Simulation summary

formula & space group & method & nearest neighbours (Ni–Si) [Å] & nearest neighbours (Ni–Ni) [Å] & nearest neighbours (La–Ni) [Å] \\
\hline
LaNi10Si2 & P4/nmm & r2SCAN & 2.31 & 2.37 & 2.93 \\